Computed values

r2SCAN predicts that MgHgPb [F-43m] has a solar absorptivity of a planar surface of 35 %, a quasi-static Q_LSPR (−ε1/ε2) at 532 nm of 1.05, a reflectance (532 nm) of 76 %, a daylight transmittance at a film thickness of 10 nm of 13 %, a variation of reflectance R with polarisation at 532 nm of 0 points and an intermediate-to-maximum principal plasma frequency ratio of 1. r2SCAN, of the electrons alone, at long wavelengths predicts that CoAlV2O8 (cobalt aluminum vanadium oxide) [Cm, no. 8] has an index of refraction of 2.593 and a birefringence magnitude of 0.371.